First-principles data

TiN(111) with a mixed O/OH termination (O:OH = 2:1) filling all sites of the next N layer, surface Ti atom (bonded to 3 O, and to 2 Cl of the adsorbate; 1.0 Å above the adsorbate-free surface's top heavy atom) beside reacted Cl2 (split into 2 × Cl (on Ti)), θ = 1.08 nm⁻² | PBEsol ΔSCF on r2SCAN+rVV10 geometries (remark: its lab check passed, but had no case like this; an idealized termination; its calibration, in a metal, may not carry over; other products may be lower) | Ti 2p3/2 BE (vs. E_F, one-point calibration to experiment): 455.89 eV